Simulation summary

GaAlAs2 (P3m1); HSE06@PBE; theoretical energy band gap 1.31 eV
K2PtC2 (P-3m1), +2% biaxial strain in the (0001) plane; GGA-PBE; strain energy per atom 1.591 meV per atom; ⟨σ∥⟩ (tension positive) 0.994 GPa